First-principles data

compound & symmetry & functional & theoretical band gap [eV] \\
\hline
Br6 K1 Mo1 & No. 166 & PBEsol & 0.0 \\